{"compound": "GaN(0001) with 75% of a monolayer of F, counted per top Ga atom", "system": "recoil ejection of F from the surface, single recoil event of 6.17 eV, F knocked outward at 0° to the surface normal, starting 0.50 Å below the highest atom, 2 F-Ga bonds to the substrate, 1.05 nm² supercell at 0 K", "method": "r²SCAN molecular dynamics", "surface-normal KE of F (t = 6.99 fs) [eV]": 5.20, "surface-normal KE of F (t = 14.96 fs) [eV]": 3.63, "surface-normal KE of F (t = 22.93 fs) [eV]": 2.51, "surface-normal KE of F (t = 34.74 fs) [eV]": 1.55, "surface-normal KE of F (t = 49.34 fs) [eV]": 1.09}
{"compound": "fluorinated bixbyite In2O3(111), with 10.1 F per nm²", "system": "recoil ejection of F from the surface, single recoil event of 5.52 eV, F knocked outward at 0° to the surface normal, starting 0.39 Å below the highest atom, 2 F-In bonds to the substrate, 1.78 nm² supercell at 0 K", "method": "r²SCAN molecular dynamics", "surface-normal KE of F (t = 7.39 fs) [eV]": 4.65, "surface-normal KE of F (t = 15.84 fs) [eV]": 3.22, "surface-normal KE of F (t = 24.3 fs) [eV]": 2.21, "surface-normal KE of F (t = 36.74 fs) [eV]": 1.43, "surface-normal KE of F (t = 51.71 fs) [eV]": 1.02, "surface-normal KE of F (t = 68.7 fs) [eV]": 0.83}
{"compound": "monoclinic HfO2(001) after fluorination, with 7.6 bridging F per nm²", "system": "recoil ejection of F from the surface, PKA: outermost F, 2 F-Hf bonds to the surface, recoil energy 13.85 eV at polar angle 50° from the outward normal, random unblocked azimuth, 1.06 nm² cell, 0 K, single MD trajectory", "method": "r²SCAN molecular dynamics", "surface-normal KE of F (t = 6.95 fs) [eV]": 4.84, "surface-normal KE of F (t = 14.51 fs) [eV]": 3.78, "surface-normal KE of F (t = 22.83 fs) [eV]": 3.16, "surface-normal KE of F (t = 32.76 fs) [eV]": 2.57, "surface-normal KE of F (t = 43.23 fs) [eV]": 2.08, "surface-normal KE of F (t = 54.14 fs) [eV]": 1.83}